Relaxed structures from a DFT study of these cases:
- H2O adsorbed on a full inhibitor layer of trimethoxy(phenyl)silane (bound by SiPh(OMe)3 + H* → SiC8H11O2* + CH4O; 2.1 per nm²) on amorphous SiO2 with 4.1 OH per nm²
- the reaction C8H11O2Si* + H2O → C8H12O3Si + H* at a full inhibitor layer of trimethoxy(phenyl)silane (bound by SiPh(OMe)3 + H* → SiC8H11O2* + CH4O; 2.1 per nm²) on amorphous SiO2 with 4.1 OH per nm²

They can include metastable forms and reference structures, such as a clean host or a free molecule. Learned potentials proposed many of the starting structures, and made any amorphous part.

A slab (C24H44O67Si32), relaxed in r2SCAN+rVV10 with the first 34 atoms held:
167
Lattice="12.0481 0 0 -0.1842 12.0409 0 0 0 32.5" pbc="T T F"
H 6.495 8.504 6
H 1.397 2.37 6.221
H 5.891 4.253 6.189
H 11.44 11.547 6.236
O 0.269 11.591 6.618
O 0.771 2.226 6.933
O 8.161 3.645 7.092
H 10.633 4.226 7.212
Si 6.606 3.958 7.436
Si 6.571 8.685 7.449
Si 0.771 0.764 7.654
O 7.192 10.182 7.744
H 2.94 4.14 7.884
Si 9.444 3.98 8.027
O 5.941 2.668 8.148
O 7.549 7.546 8.092
O 5.076 8.57 8.086
O 2.237 0.405 8.21
O 6.488 5.182 8.481
O 9.145 0.083 8.704
O 11.695 0.874 8.784
O 9.067 5.368 8.81
O 3.884 10.753 8.875
O 9.703 2.679 8.951
Si 7.654 6.183 8.968
Si 7.948 10.878 9.001
Si 3.326 0.06 9.347
Si 10.2 1.178 9.301
Si 4.285 9.267 9.312
O 8.806 9.659 9.647
O 2.968 8.441 9.835
O 6.863 11.426 10.101
O 5.329 9.28 10.562
O 2.308 11.819 10.685
Si 3.013 4.292 9.328
O 3.021 5.889 9.452
O 4.471 1.162 9.659
Si 5.364 2.513 9.666
O 4.38 3.742 9.992
O 1.8 3.592 10.148
O 7.31 6.466 10.513
Si 2.85 7.018 10.562
O 6.532 2.618 10.795
O 10.336 1.105 10.906
O 1.397 6.778 11.248
Si 9.182 9.482 11.219
O 10.655 10.041 11.488
O 11.729 3.272 11.56
O 4.134 7.025 11.57
Si 1.297 3.312 11.665
O 9.011 7.972 11.743
Si 7.081 11.497 11.706
O 9.027 3.166 11.797
Si 10.446 2.364 11.937
Si 4.986 8.383 11.914
Si 7.586 2.441 12.017
Si 7.688 7.054 11.96
Si 2.001 0.289 12.134
O 7.934 0.863 12.077
O 8.137 10.347 12.108
O 1.97 1.926 12.222
O 0.308 11.838 12.355
O 6.415 7.919 12.523
O 1.711 4.581 12.629
Si 1.153 6.121 12.716
O 5.82 11.323 12.702
Si 11.393 10.634 12.796
O 4.004 9.237 12.869
O 8.054 5.881 12.984
O 11.694 6.096 13.316
O 0.216 9.389 13.339
O 2.737 11.599 13.257
O 10.747 1.822 13.419
O 7.023 2.796 13.498
H 4.713 5.874 13.741
O 1.902 7.204 13.684
O 10.311 11.267 13.847
Si 3.363 10.259 13.948
H 7.853 10.203 14.223
Si 1.113 8.487 14.344
Si 5.924 11.315 14.357
Si 10.256 0.724 14.488
Si 8.558 5.655 14.508
O 9.219 4.189 14.646
H 3.29 5.467 14.729
C 4.371 5.544 14.721
O 8.718 1.067 14.837
O 6.166 0.782 14.899
Si 7.326 1.914 14.855
H 2.11 3.323 14.872
H 4.792 4.553 14.926
Si 11.294 6.46 14.874
O 9.71 6.751 14.9
O 2.272 9.48 14.868
O 7.147 10.386 14.853
O 4.539 10.723 14.941
O 0.053 7.801 15.355
O 7.306 5.888 15.471
H 9.448 4.056 15.6
H 9.942 9.399 15.641
O 4.75 6.498 15.724
O 11.13 0.829 15.838
O 11.748 5.255 15.849
H 2.235 0.15 15.922
C 2.213 3.148 15.945
H 3.2 2.725 16.141
O 7.26 2.721 16.24
H 1.448 2.439 16.272
H 6.684 3.477 16.489
Si 6.135 6.208 16.522
O 2.111 4.382 16.66
H 5.197 9.028 16.725
C 10.104 9.674 16.682
O 11.326 10.409 16.801
H 9.242 10.25 17.037
H 2.078 10.8 17.029
C 2.021 11.887 16.973
Si 0.683 5.002 17.127
Si 11.373 11.994 17.157
H 8.883 1.222 17.33
O 9.313 4.25 17.342
O 6.023 4.774 17.34
H 10.187 8.765 17.277
H 8.682 3.523 17.412
H 3.036 6.832 17.386
H 3.064 0.285 17.483
C 5.948 8.87 17.492
O 1.024 0.324 17.611
C 6.528 7.606 17.645
H 10.159 3.941 17.716
O 11.895 3.906 18.025
H 4.047 4.565 17.97
C 2.225 7.238 17.982
C 1.009 6.55 18.07
H 5.908 10.915 18.146
C 9.207 1.015 18.343
C 6.347 9.934 18.293
C 5.06 4.564 18.377
C 10.448 0.413 18.566
C 7.513 7.431 18.628
C 2.396 8.457 18.627
H 3.345 8.975 18.553
H 7.988 6.46 18.746
H 5.271 3.596 18.832
C -0.033 7.122 18.813
H 11.058 6.611 18.885
H 1.04 2.519 19.001
H 5.149 5.342 19.139
H 7.421 1.838 19.199
C 0.398 3.371 19.232
C 7.324 9.746 19.264
C 8.375 1.364 19.402
C 0.133 8.348 19.444
C 7.903 8.492 19.435
C 1.349 9.015 19.351
H 0.965 4.134 19.774
H 1.48 9.977 19.835
C 10.824 0.145 19.888
H 11.619 3.031 19.855
H 7.646 10.58 19.878
H 11.358 8.791 19.996
H 11.6 11.721 20.088
H 8.665 8.347 20.192
C 8.772 1.105 20.708
C 9.995 0.486 20.95
H 8.129 1.378 21.537
H 10.305 0.279 21.968

A slab (C24H44O67Si32), relaxed in r2SCAN+rVV10 with the first 34 atoms held:
167
Lattice="12.0481 0 0 -0.1842 12.0409 0 0 0 32.5" pbc="T T F"
H 6.495 8.504 6
H 1.397 2.37 6.221
H 5.891 4.253 6.189
H 11.44 11.547 6.236
O 0.269 11.591 6.618
O 0.771 2.226 6.933
O 8.161 3.645 7.092
H 10.633 4.226 7.212
Si 6.606 3.958 7.436
Si 6.571 8.685 7.449
Si 0.771 0.764 7.654
O 7.192 10.182 7.744
H 2.94 4.14 7.884
Si 9.444 3.98 8.027
O 5.941 2.668 8.148
O 7.549 7.546 8.092
O 5.076 8.57 8.086
O 2.237 0.405 8.21
O 6.488 5.182 8.481
O 9.145 0.083 8.704
O 11.695 0.874 8.784
O 9.067 5.368 8.81
O 3.884 10.753 8.875
O 9.703 2.679 8.951
Si 7.654 6.183 8.968
Si 7.948 10.878 9.001
Si 3.326 0.06 9.347
Si 10.2 1.178 9.301
Si 4.285 9.267 9.312
O 8.806 9.659 9.647
O 2.968 8.441 9.835
O 6.863 11.426 10.101
O 5.329 9.28 10.562
O 2.308 11.819 10.685
Si 3.019 4.295 9.329
O 3.024 5.891 9.462
O 4.47 1.163 9.659
Si 5.365 2.512 9.663
O 4.385 3.743 9.992
O 1.806 3.595 10.148
O 7.311 6.455 10.52
Si 2.85 7.021 10.571
O 6.546 2.612 10.776
O 10.354 1.109 10.904
Si 9.174 9.473 11.222
O 1.4 6.784 11.264
O 10.652 10.017 11.499
O 11.734 3.292 11.552
O 4.126 7.034 11.587
Si 1.301 3.319 11.664
O 8.998 7.964 11.749
Si 7.087 11.507 11.704
O 9.041 3.176 11.78
Si 10.458 2.375 11.928
Si 4.976 8.395 11.918
Si 7.604 2.44 11.994
Si 7.667 7.058 11.97
Si 1.992 0.291 12.129
O 7.967 0.864 12.05
O 8.128 10.342 12.108
O 1.957 1.926 12.218
O 0.304 11.823 12.34
O 6.405 7.941 12.525
O 1.721 4.581 12.633
Si 1.17 6.123 12.732
O 5.824 11.369 12.703
Si 11.394 10.623 12.799
O 4.004 9.263 12.87
O 7.986 5.911 13.042
O 11.712 6.095 13.34
O 2.722 11.613 13.26
O 10.767 1.838 13.413
O 0.219 9.383 13.36
O 7.034 2.793 13.465
O 1.923 7.201 13.701
O 10.315 11.273 13.839
Si 3.363 10.284 13.95
H 4.883 5.725 14.036
H 7.818 10.192 14.164
Si 1.131 8.486 14.358
Si 5.93 11.353 14.36
Si 10.267 0.732 14.473
O 9.161 4.232 14.634
Si 8.516 5.726 14.562
O 8.734 1.097 14.812
Si 7.338 1.943 14.841
O 7.156 10.416 14.829
O 6.181 0.812 14.924
H 1.915 3.382 14.934
H 3.363 5.341 14.876
Si 11.288 6.479 14.884
O 9.71 6.793 14.887
O 2.286 9.487 14.875
O 4.536 10.768 14.933
C 4.444 5.379 14.975
H 4.822 4.375 15.192
H 9.7 4.111 15.426
O 0.079 7.792 15.377
O 7.315 6.002 15.576
H 9.939 9.395 15.621
O 11.144 0.839 15.823
H 2.198 0.13 15.943
O 11.643 5.246 15.873
C 2.03 3.128 15.99
O 4.748 6.294 16.034
H 3.02 2.698 16.143
O 7.144 2.811 16.174
H 1.272 2.396 16.272
H 7.823 3.442 16.466
H 4.948 8.947 16.537
Si 6.215 6.286 16.732
C 10.063 9.697 16.66
O 1.934 4.305 16.799
O 11.29 10.418 16.808
H 9.196 10.292 16.963
C 1.995 11.888 17
H 2.071 10.802 17.078
Si 0.513 4.975 17.205
Si 11.346 12.003 17.156
H 9.09 1.651 17.333
H 10.111 8.803 17.282
C 5.708 9.01 17.306
O 9.027 4.495 17.436
H 3.032 0.312 17.496
H 2.911 6.732 17.496
O 0.993 0.316 17.635
C 6.479 7.884 17.608
H 5.311 11.081 17.711
O 6.363 5.074 17.83
H 9.812 4.189 17.923
H 4.322 4.629 17.941
H 5.438 3.246 17.999
H 8.291 4.647 18.046
C 5.91 10.214 17.972
O 11.625 3.937 18.075
C 0.86 6.522 18.138
C 2.099 7.172 18.066
C 9.311 1.297 18.331
C 5.284 4.278 18.321
C 10.407 0.457 18.541
C 7.452 7.995 18.611
H 3.258 8.884 18.638
C 2.292 8.394 18.7
H 10.901 6.648 18.919
H 8.059 7.133 18.872
C 11.873 7.131 18.859
H 0.766 2.53 19.04
C 6.883 10.308 18.959
H 7.653 2.349 19.193
C 0.096 3.357 19.281
C 7.654 9.194 19.28
C 8.5 1.699 19.386
H 5.274 4.329 19.412
C 1.25 8.989 19.401
C 0.015 8.357 19.482
H 7.051 11.246 19.474
C 10.656 0.01 19.845
H 11.302 2.973 19.856
H 0.628 4.108 19.874
H 1.401 9.952 19.878
H 11.245 8.822 20.021
H 8.415 9.27 20.049
H 11.32 11.401 20.036
C 8.771 1.257 20.675
C 9.848 0.405 20.904
H 8.142 1.568 21.502
H 10.059 0.057 21.908

A slab (C24H42O66Si32), relaxed in r2SCAN+rVV10 with the first 34 atoms held:
164
Lattice="12.0481 0 0 -0.1842 12.0409 0 0 0 32.5" pbc="T T F"
H 6.495 8.504 6
H 1.397 2.37 6.221
H 5.891 4.253 6.189
H 11.44 11.547 6.236
O 0.269 11.591 6.618
O 0.771 2.226 6.933
O 8.161 3.645 7.092
H 10.633 4.226 7.212
Si 6.606 3.958 7.436
Si 6.571 8.685 7.449
Si 0.771 0.764 7.654
O 7.192 10.182 7.744
H 2.94 4.14 7.884
Si 9.444 3.98 8.027
O 5.941 2.668 8.148
O 7.549 7.546 8.092
O 5.076 8.57 8.086
O 2.237 0.405 8.21
O 6.488 5.182 8.481
O 9.145 0.083 8.704
O 11.695 0.874 8.784
O 9.067 5.368 8.81
O 3.884 10.753 8.875
O 9.703 2.679 8.951
Si 7.654 6.183 8.968
Si 7.948 10.878 9.001
Si 3.326 0.06 9.347
Si 10.2 1.178 9.301
Si 4.285 9.267 9.312
O 8.806 9.659 9.647
O 2.968 8.441 9.835
O 6.863 11.426 10.101
O 5.329 9.28 10.562
O 2.308 11.819 10.685
Si 2.987 4.294 9.333
O 2.99 5.889 9.484
O 4.473 1.163 9.665
Si 5.355 2.523 9.663
O 4.355 3.739 9.989
O 1.768 3.596 10.15
O 7.306 6.467 10.516
Si 2.843 7.03 10.585
O 6.527 2.676 10.787
O 10.355 1.101 10.905
Si 9.206 9.473 11.208
O 1.404 6.825 11.304
O 10.713 9.978 11.404
O 11.731 3.253 11.626
O 4.127 7.043 11.593
Si 1.295 3.321 11.681
O 9.012 7.965 11.737
Si 7.119 11.487 11.715
O 9.054 3.168 11.811
Si 4.979 8.404 11.92
O 7.955 0.881 11.962
Si 10.454 2.33 11.969
Si 7.604 2.446 11.976
Si 7.671 7.081 11.96
Si 2.01 0.317 12.121
O 8.207 10.373 12.096
O 2.002 1.948 12.22
O 0.312 11.867 12.286
O 6.409 7.957 12.523
O 1.706 4.596 12.626
Si 11.487 10.581 12.68
Si 1.164 6.129 12.754
O 5.921 11.339 12.803
O 4.001 9.284 12.858
O 7.974 5.92 13.025
O 0.426 9.38 13.129
O 11.695 6.164 13.333
O 2.728 11.641 13.265
O 10.725 1.738 13.449
O 7.059 2.73 13.483
H 4.384 5.406 13.473
O 1.94 7.156 13.767
O 10.434 11.131 13.788
Si 3.366 10.306 13.94
Si 1.171 8.513 14.276
Si 10.238 0.547 14.419
H 4.985 4.11 14.526
C 4.325 4.983 14.476
Si 8.56 5.728 14.52
Si 5.95 11.32 14.461
O 8.645 0.773 14.605
O 9.346 4.322 14.612
H 3.3 4.669 14.673
Si 7.404 1.808 14.797
O 9.661 6.895 14.835
Si 11.25 6.626 14.851
O 2.295 9.505 14.87
O 6.155 0.805 15.021
O 4.52 10.756 14.952
H 2.605 2.268 15.086
O 7.047 10.323 15.073
O -0.007 8.005 15.265
H 7.949 10.58 15.31
H 9.119 3.755 15.366
O 4.686 5.984 15.432
H 1.219 1.285 15.613
O 0.913 3.323 15.556
O 7.382 5.856 15.604
C 1.768 2.212 15.784
O 10.899 0.613 15.893
O 11.692 5.556 15.949
O 7.727 2.702 16.091
H 0.794 11.047 16.212
H 4.92 8.595 16.251
Si 5.974 5.859 16.399
H 7.074 3.333 16.487
O 9.487 10.513 16.573
Si 0.139 4.203 16.676
H 8.594 8.673 16.68
H 2.161 2.203 16.807
O 6.013 4.371 17.126
H 1.797 6.6 17.184
C 5.319 8.46 17.248
Si 10.347 11.761 17.217
O 10.893 3.392 17.251
H 3.94 4.169 17.321
C 9.128 9.355 17.339
H 0.708 9.643 17.294
C 0.772 10.732 17.258
H 4.9 2.671 17.417
H 7.64 0.121 17.553
H 9.568 4.965 17.604
C 5.884 7.234 17.617
C 4.866 3.728 17.694
H 10.026 8.86 17.719
H 1.699 11.053 17.735
H 4.838 10.463 17.835
C 1.916 5.947 18.043
O 11.724 11.314 17.954
C 9.945 4.056 18.086
C 1.243 4.717 18.078
C 5.268 9.518 18.147
H 8.478 9.629 18.175
H 9.115 3.373 18.258
C 8.124 0.57 18.415
C 9.519 0.538 18.526
H 4.891 3.824 18.78
C 6.393 7.093 18.913
H 10.393 4.327 19.047
H 3.248 7.302 19.047
C 2.733 6.349 19.093
C 1.421 3.9 19.202
H 6.832 6.148 19.221
H 6.264 1.189 19.291
H 0.899 2.949 19.261
C 7.343 1.168 19.397
C 5.772 9.361 19.434
C 10.107 1.097 19.667
H 11.184 1.06 19.781
C 6.334 8.146 19.818
H 5.737 10.185 20.137
C 2.895 5.522 20.2
C 2.241 4.296 20.254
C 7.946 1.734 20.515
C 9.33 1.691 20.653
H 6.729 8.025 20.82
H 3.531 5.837 21.02
H 2.363 3.651 21.118
H 7.338 2.203 21.28
H 9.803 2.124 21.527

A slab (C16H32O64Si31), relaxed in r2SCAN+rVV10 with the first 34 atoms held:
143
Lattice="12.0481 0 0 -0.1842 12.0409 0 0 0 32.5" pbc="T T F"
H 6.495 8.504 6
H 1.397 2.37 6.221
H 5.891 4.253 6.189
H 11.44 11.547 6.236
O 0.269 11.591 6.618
O 0.771 2.226 6.933
O 8.161 3.645 7.092
H 10.633 4.226 7.212
Si 6.606 3.958 7.436
Si 6.571 8.685 7.449
Si 0.771 0.764 7.654
O 7.192 10.182 7.744
H 2.94 4.14 7.884
Si 9.444 3.98 8.027
O 5.941 2.668 8.148
O 7.549 7.546 8.092
O 5.076 8.57 8.086
O 2.237 0.405 8.21
O 6.488 5.182 8.481
O 9.145 0.083 8.704
O 11.695 0.874 8.784
O 9.067 5.368 8.81
O 3.884 10.753 8.875
O 9.703 2.679 8.951
Si 7.654 6.183 8.968
Si 7.948 10.878 9.001
Si 3.326 0.06 9.347
Si 10.2 1.178 9.301
Si 4.285 9.267 9.312
O 8.806 9.659 9.647
O 2.968 8.441 9.835
O 6.863 11.426 10.101
O 5.329 9.28 10.562
O 2.308 11.819 10.685
Si 3.001 4.298 9.329
O 3.009 5.893 9.464
O 4.471 1.164 9.662
Si 5.356 2.52 9.66
O 4.365 3.742 9.991
O 1.784 3.605 10.151
O 7.312 6.448 10.524
Si 2.847 7.025 10.573
O 6.533 2.656 10.778
O 10.351 1.104 10.905
Si 9.202 9.467 11.21
O 1.406 6.797 11.281
O 10.704 9.975 11.437
O 11.725 3.276 11.583
O 4.131 7.038 11.579
Si 1.292 3.322 11.671
O 9.01 7.957 11.729
Si 7.114 11.481 11.716
O 9.043 3.175 11.805
Si 10.453 2.354 11.942
Si 4.979 8.4 11.919
O 7.953 0.874 11.994
Si 7.6 2.44 11.975
Si 7.673 7.071 11.966
Si 2.004 0.301 12.127
O 8.195 10.362 12.092
O 1.967 1.935 12.214
O 0.319 11.824 12.315
O 6.407 7.947 12.52
O 1.693 4.585 12.64
Si 1.165 6.131 12.746
Si 11.447 10.579 12.733
O 5.908 11.325 12.792
O 3.992 9.271 12.856
O 7.989 5.932 13.056
O 11.703 6.17 13.335
O 0.309 9.355 13.267
O 2.739 11.632 13.26
O 10.739 1.797 13.431
H 4.25 5.616 13.416
O 7.041 2.755 13.469
O 1.952 7.176 13.728
O 10.375 11.197 13.789
Si 3.366 10.295 13.942
H 5.271 4.465 14.289
Si 1.169 8.485 14.331
Si 10.24 0.626 14.418
C 4.426 5.154 14.384
Si 5.95 11.314 14.451
Si 8.545 5.81 14.573
O 8.663 0.897 14.669
H 3.538 4.592 14.68
Si 7.352 1.847 14.801
O 9.264 4.375 14.827
O 9.703 6.923 14.835
Si 11.281 6.565 14.887
O 2.289 9.508 14.878
O 4.532 10.733 14.947
O 6.142 0.803 14.993
O 7.087 10.353 15.045
O 4.678 6.186 15.346
H 8.752 3.796 15.434
O 0.089 7.874 15.377
H 7.955 10.653 15.354
O 7.349 6.025 15.621
H 11.097 4.603 15.787
O 10.964 0.712 15.862
O 11.659 5.378 15.917
O 7.567 2.801 16.081
Si 5.92 6.049 16.372
H 4.576 8.676 16.408
H 6.879 3.397 16.471
O 9.455 10.657 16.614
H 1.078 11.42 16.689
H 8.308 8.997 16.987
O 5.887 4.553 17.096
H 0.351 9.859 17.138
H 10.054 8.775 17.247
Si 10.282 11.95 17.207
H 3.814 4.371 17.272
C 5.13 8.583 17.333
C 9.215 9.463 17.371
C 0.645 10.843 17.511
C 5.833 7.406 17.608
C 4.728 4.121 17.816
H 4.793 3.041 17.936
H 4.611 10.556 17.986
H 7.468 11.656 18.001
O 11.578 11.528 18.083
C 9.337 0.943 18.234
C 5.147 9.645 18.229
H 1.395 10.714 18.29
C 8.006 0.552 18.421
H 9.078 9.687 18.432
H 10.777 2.498 18.637
C 9.751 2.169 18.769
H 4.7 4.595 18.8
C 6.541 7.313 18.814
H 7.097 6.408 19.046
C 7.119 1.356 19.127
H 6.092 1.034 19.265
C 5.854 9.538 19.421
C 8.863 2.98 19.462
C 7.545 2.573 19.643
C 6.547 8.368 19.717
H 9.199 3.929 19.864
H 5.871 10.366 20.12
H 6.853 3.205 20.187
H 7.097 8.285 20.647

A molecule (C8H12O3Si), relaxed in r2SCAN+rVV10:
24
C8H12O3Si
Si -1.001 -0.872 -0.531
C 0.88 0.743 0.823
C 1.833 1.747 0.941
C 2.244 2.447 -0.188
C 1.701 2.14 -1.43
C 0.745 1.139 -1.543
C 0.316 0.423 -0.419
H 0.574 0.195 1.709
H 2.258 1.982 1.91
H 2.99 3.228 -0.099
H 2.025 2.682 -2.311
H 0.328 0.903 -2.516
C -2.867 0.101 1.131
O -2.494 -0.333 -0.169
H -2.29 0.982 1.43
H -3.923 0.368 1.107
H -2.714 -0.692 1.868
C 0.503 -2.825 0.544
O -0.694 -2.061 0.549
H 0.552 -3.466 -0.341
H 1.387 -2.18 0.56
H 0.508 -3.452 1.435
O -1.031 -1.381 -2.082
H -1.831 -1.82 -2.376
